First-principles data

formula & space group & theory & result \\
\hline
trigonal CeMnIrO6 & P-31c, #163 & HSE06 hybrid DFT & sizes of the largest moments within atomic spheres (Mn) 4.08 μB; sizes of the largest moments within atomic spheres (Ir) 1.03 μB; sizes of the largest moments within atomic spheres (O) 0.18 μB \\
monoclinic CoNiIr2 & C2/m, #12 & r²SCAN + spin-orbit coupling & magnetic anisotropy constant 11.2 MJ/m³; magnetic anisotropy energy 1.8 meV per magnetic atom; magnetic anisotropy field 34 T; magnetic hardness parameter 4.57; bound on the energy product 134 kJ/m³; spin magnetisation 0.82 T \\